First-principles data

## Hf₂S₃ (C2/m, No. 12)
DFT-r2SCAN results
magnetic moment per atom: 0.00 μB per atom

## ordered In₀.₅Al₀.₅Br₂ (Pnna, No. 52)
DFT-r2SCAN results
magnetic moment per atom: 0.00 μB per atom

## TiSn₂O₆ (P4₂/mnm, No. 136)
DFT-HSE06 results
magnetic moment per atom: 0.00 μB per atom

## potassium trithiostannate (P1̄, No. 2)
DFT-PBEsol results
magnetic moment per atom: 0.00 μB per atom

## Gd3TaO4N2 (Cmc21)
DFT-HSE06 results
remark: the magnetic order is undecided
magnetic moment per atom: 0.00 μB per atom

## Cd₃(CO₃)₂ (R3̄c, No. 167)
DFT-HSE06 results
magnetic moment per atom: 0.00 μB per atom

## Cu₂SiTe₃ (I4̄m2, No. 119)
DFT-r2SCAN results
magnetic moment per atom: 0.00 μB per atom

## KPrSe₂ (R3̄m, No. 166)
r²SCAN+rVV10 results
remark: 4f moments left out
magnetic moment per atom: 0.00 μB per atom